DFT results

compound  space group  functional  result
CoTmGe  Pnma, #62  r2SCAN  bulk modulus B0 103 GPa
ScSbSe  P4/nmm, #129  r2SCAN  net magnetic moment μ 0.00 Bohr magnetons per atom
Ni2Ca2H5  P4/mmm, #123  r2SCAN  computed band-gap energy 0.00 eV
Al8SbAs7  F-43m, #216  the study of doping limits (r2SCAN, against HSE06's band edges)  upper limit of the Fermi level under n-type doping, measured down from the CBM -0.71 eV; p-type Fermi-level pinning energy above the valence-band maximum -0.34 eV; doping limit (lesser of n-type and p-type) -0.71 eV
monoclinic strontium orthosilicate  -  DD-RSH-CAM with spin-orbit coupling  computed energy by which the lowest direct gap exceeds the band gap with the DD-RSH-CAM functional 0.04 eV
NbTa2N(0 0 1)  P4/nmm, #129  r2SCAN  surface energy 1.52 J m⁻²
CaZnF4  I41/a  r2SCAN+U ΔSCF, scaled to measurement  estimated E_abs (Ce³⁺, lowest 4f→5d) 4.17 eV
Ti15HfPb16O48  Fm-3m, #225  r2SCANh  enthalpy of formation -2.53 eV/atom